Simulation summary

Formula; Symmetry; Case; Method; Remark; Result
amorphous 2:3:1 indium-gallium-zinc oxide; -; "Zn atom (bonded to 4 O; 2.74 Å from the defect) at an O vacancy holding one H (charge -1; as H on metal; the missing O was bonded to 1 In, 2 Ga and 1 Zn; nearest metals In at 1.6 Å, Ga at 2.0 Å, Ga at 2.1 Å, Zn at 2.7 Å and Ga at 3.5 Å)"; r²SCAN; "such values missed their lab check; a learned potential made the glass; it may ionize in a larger cell; metals trap two of the electrons, and in HSE06 such forms are almost never as stable as charge +1"; "C_Q (e²qQ/h) of ⁶⁷Zn 47.3 MHz; EFG asymmetry parameter η 0.51"
wurtzite zinc(II) oxide; P6_3mc; Cu-vacancy pair (Cu_Zn–Vac_O), charge 0, spin 1/2, about Cs symmetry, nucleus: Cu with 3 O at 1.91 to 1.95 Å, part of the defect and with the most spin; DD-PBE0 on HSE06 geometries; "transition-metal guests' couplings missed their lab check; this charge is never the stable one; the orbital term is left out, and may be large"; anisotropic part (A∥ − A_iso)/2 of the ⁶³Cu hyperfine interaction -264 MHz
m-hafnium dioxide; -; Mg-H pair (Mg_Hf–H_i), net spin 1 μB at charge -2 and 0 μB at charge -3, in a metastable form at charge -2; HISS; "one charge is never the lowest (negative U); the pair isn't bound at some charges; the host also self-traps holes; such values missed their lab check"; vertical photoluminescence energy for hole capture at charge -3 1.81 eV
SiOₓ (amorphous, x = 1.5, cell formula Si44O66); -; one He atom, at one cell's bottleneck, in a ring of 7 Si and 6 O atoms, centred 2.16 Å from the nearest atom of the undisturbed glass, closest contact He to O 2.34 Å; transition-state theory on r2SCAN+rVV10; "not checked against measurements; the glass is a bond-switching model; uncertain by an order of magnitude or more; a real film may be far more permeable"; "base-10 logarithm of the gas permeability of that cell in mol/(m·s·Pa) at 25 °C in the dilute limit -19.0; base-10 logarithm of the gas permeability of that cell in mol/(m·s·Pa) at 200 °C in the dilute limit -16.9; base-10 logarithm of the gas permeability of that cell in mol/(m·s·Pa) at 400 °C in the dilute limit -15.8; base-10 logarithm of the gas permeability of that cell in mol/(m·s·Pa) at 900 °C in the dilute limit -14.7"
sphalerite-type ZnO with Li and Ga occupying 16.7% and 16.7% of the cation sublattice, respectively; -; stress-free, one quasi-random Zn32Li8Ga8O48 cell; DFT-LDA; not checked against measurements; energy relative to the wurtzite phase -5.3 meV per formula unit
CH3OH* → CH2OH* + H* on Mo(110) precovered with 1.7 C6H6/nm²; -; 1.75 nm² cell; RPBE//rev-vdW-DF2; the clean surface's cell may differ in width; change in transition-state energy from the clean surface, with both energies relative to the gas 0.27 eV
cubic ordered ZnSe0.25S0.75; P-43m; Ti substituting for Zn (Ti_Zn), an ordered alloy, with the pure elements as reservoirs; r2SCAN with HSE06 band edges; not checked against measurements; "defect formation energy E^f for a mid-gap Fermi level -0.24 eV; energetically most favorable charge state, Fermi level halfway between VBM and CBM 1 e"
otherwise H-covered Si(001)-2×1; -; band of the antisymmetric Ge-H stretch of GeH2 bonded to two Ge (one mode per cell) at the reacting site after the step Ge2H6(g) → Ge2H5* + H* (at the two atoms of one dimer (bare Ge and bare Ge)), 2.4 nm² cell; rev-vdW-DF2; "not checked against measurements; the product may have lower forms"; surface-normal component of the infrared intensity per cell 5.3 km/mol